DFT results

With PBEsol, we obtain for Hf2VB6 [#166] a longitudinal speed of sound in a polycrystal of 7.830 km/s, a transverse speed of sound in a polycrystal of 4.986 km/s and an elastic Debye temperature of 780.8 K.
With PBEsol, we obtain for MgHgS2 [#115] (uniaxial strain ε = -1% along [001]) a longitudinal speed of sound in a polycrystal of 3.995 km/s, a transverse speed of sound in a polycrystal of 1.804 km/s and an elastic Debye temperature of 210.4 K.
With PET-OMat-S (machine-learned potential), we obtain for RuCoSi [#216] a longitudinal speed of sound in a polycrystal of 5.245 km/s, a transverse speed of sound in a polycrystal of 2.023 km/s and an elastic Debye temperature of 284.4 K.
With PET-OMAD-S (machine-learned potential), we obtain for Heusler ScCu2In a longitudinal speed of sound in a polycrystal of 4.643 km/s, a transverse speed of sound in a polycrystal of 2.475 km/s and an elastic Debye temperature of 328.5 K.